DFT results

At the r2SCAN level, KIrBeH6 (P312) shows a zz component of the Ir electric-field-gradient tensor in its principal axis system of 14.7 ×10²¹ V/m² and an EFG asymmetry (Ir) of 0.00.

According to r2SCAN, Na3OsN2 (P21/c) has a zz component of the Os electric-field-gradient tensor in its principal axis system of 14.1 ×10²¹ V/m², an EFG asymmetry (Os) of 0.84, an abs(CQ) for Os of 294 MHz and a highest Os NQR frequency of 163 MHz.

According to r2SCAN, orthorhombic Fe2Pd2Pt (Immm) has a zz component of the Pt electric-field-gradient tensor in its principal axis system of 8.18 ×10²¹ V/m² and an EFG asymmetry (Pt) of 0.68.

According to r2SCAN, tetragonal NiPt2Sc3 (P4/mmm) has a zz component of the Pt electric-field-gradient tensor in its principal axis system of -3.16 ×10²¹ V/m² and an EFG asymmetry (Pt) of 0.00.